harmonic transition-state theory on r2SCAN+rVV10//rev-vdW-DF2 predicts that the CH2ICO + O → CHICO + OH reaction with all species adsorbed on Ru(0001) (remark: the same calculation in rev-vdW-DF2 missed its lab check on barriers; the barrier may be too low, as DFT didn't follow the whole path; a reactant or product has no intact minimum) has a log10 of the backward rate constant in s⁻¹ (300 °C, per site at unit coverages) of -3.9.
harmonic transition-state theory on RPBE//rev-vdW-DF2 gives the elementary step Si2H6_ad → 2 SiH3_ad on Mo(110) with an O precoverage of 10.7 × 10¹⁴ atoms/cm² (1.12 nm² cell) (remark: the layer rearranges into a higher form than its reference, and a lower one may exist; an adsorbed state may be short-lived; the layer has a lower arrangement that the search missed) a log10 of the backward rate constant in s⁻¹ (300 °C, per site at unit coverages) of -7.7.
harmonic transition-state theory on RPBE//rev-vdW-DF2 gives the reaction TiF2* + H* → TiF* + HF* on Si-terminated C49-TiSi2(021) (axes a < c < b) (remark: the saddle is only one stage's, and another may be higher; DFT didn't follow the whole path) a log10 of the backward rate constant in s⁻¹ (300 °C, per site at unit coverages) of 8.5.
harmonic transition-state theory on optB88-vdW//rev-vdW-DF2 gives the SiI(a) → I(a) + Si(a) dissociation step on the Si-terminated (112) facet of tetragonal MoSi2 (remark: the same calculation in rev-vdW-DF2 missed its lab check on barriers) a log10 of the backward rate constant in s⁻¹ (300 °C, per site at unit coverages) of 6.8.
harmonic transition-state theory on r2SCAN+rVV10//rev-vdW-DF2 gives the elementary step AlH2* + CuCl* → AlH2Cl* + Cu* on Al-terminated θ-CuAl2(001) (remark: the same calculation in rev-vdW-DF2 missed its lab check on barriers; the surface itself rearranges; the saddle is only one stage's, and another may be higher; DFT didn't follow the whole path) a log10 of the backward rate constant in s⁻¹ (300 °C, per site at unit coverages) of 8.4.
harmonic transition-state theory on RPBE//rev-vdW-DF2 gives decomposition of I2* to 2 I* on Si-terminated TaSi2(10-12) (remark: the surface itself rearranges; the saddle is mainly another motion than the bond's breaking) a log10 of the backward rate constant in s⁻¹ (300 °C, per site at unit coverages) of -3.9.
harmonic transition-state theory on RPBE//rev-vdW-DF2 gives the reaction RhH(PF3)4* → RhH(PF3)3* + PF3* on Rh(111) (remark: no saddle was found on the path) a log10 of the backward rate constant in s⁻¹ (300 °C, per site at unit coverages) of -14.9 and a log10 of the reaction probability per collision from the gas (300 °C) of -19.4.
harmonic transition-state theory on rev-vdW-DF2 predicts that the reaction Mo(HI)NI* → MoNI* + HI* on Mo/N-terminated β-Mo2N(001) (remark: this method missed its lab check on barriers; no saddle, and the path may rise further; a reactant or product has no intact minimum) has a log10 of the backward rate constant in s⁻¹ (300 °C, per site at unit coverages) of 9.0.